Computed values

URh2Si2 (I4/mmm) by HSEsol -> magnetic moment 0.00 μB per atom
MnTiSb₂ (P-3m1, trigonal), on the lattice of MnHfSb2 by SCAN -> magnetic moment 1.19 μB per atom
Cr₂NbVO₈ (P2/m, monoclinic), on the lattice of Ti2NbVO8 by DFT-PBEsol -> magnetic moment 0.50 μB per atom
Ti₆Nb₃FeCo₂ (Cmmm, orthorhombic) by DFT-PBEsol -> magnetic moment 0.09 μB per atom
Cs5CoSeO2 (P4/mmm) by PBE0-1/3 -> magnetic moment 0.22 μB per atom
Co₃Si₂ (R-3m, rhombohedral) by DFT (r2SCAN) -> magnetic moment 0.31 μB per atom
Sn₂MnTe₄ (C2/m, monoclinic), spins parallel by DFT (LDA) -> magnetic moment 0.50 μB per atom
Mg₂ZrMnN₄ (P2/m, monoclinic), on the lattice of Mg2ZrTiN4 by MS-PBEl -> magnetic moment 0.38 μB per atom
RuAgF₆ (P-31c, trigonal) by DFT-PBEsol -> magnetic moment 0.38 μB per atom
Sr₂CoB₂O₆ (C2/m, monoclinic) by BEEF-vdW -> magnetic moment 0.27 μB per atom
Zr2CoNiPb2 (P-4m2) by hybrid DFT (HSE06) -> magnetic moment 0.16 μB per atom
NpSi (P2₁/m, monoclinic), +4.5% biaxial strain in the (100) plane by DFT-PBEsol -> magnetic moment 0.00 μB per atom
FeNi₅ (P4/mmm, tetragonal) by DFT (r2SCAN) -> magnetic moment 1.05 μB per atom
Mn₄HgGaC₂ (P-6m2, hexagonal), spins alternating (11-20) planes by AM05 -> magnetic moment 0.00 μB per atom
Co₂AgCu₂In (P3m1, trigonal) by DFT (r2SCAN) -> magnetic moment 0.50 μB per atom
Cr₃Co (Pm-3n, cubic), on the lattice of Cr3Pd by rSCAN -> magnetic moment 0.71 μB per atom